Computed values

Calculations on an adsorbed bismuth cluster of 3 atoms on single-layer MoTe2 (minimum-energy configuration found, non-reacted with the surface) with rev-vdW-DF2 (remark: the same calculation in r2SCAN+rVV10 missed its lab check) yield a binding energy per atom against isolated adatoms (positive if bound) of 1.55 eV, an energy to detach one atom as an isolated adatom of 2.18 eV and a binding energy per atom against free atoms (positive if bound) of 2.01 eV.
Calculations on adsorbed Mn cluster of size n = 2 on Ag(111) (minimum-energy configuration found, non-reacted with the surface) with RPBE (remark: the same calculation in r2SCAN+rVV10 missed its lab check; its magnetic state differs between methods) yield a binding energy per atom against isolated adatoms (positive if bound) of 0.17 eV, an energy to detach one atom as an isolated adatom of 0.33 eV and a binding energy per atom against free atoms (positive if bound) of 1.57 eV.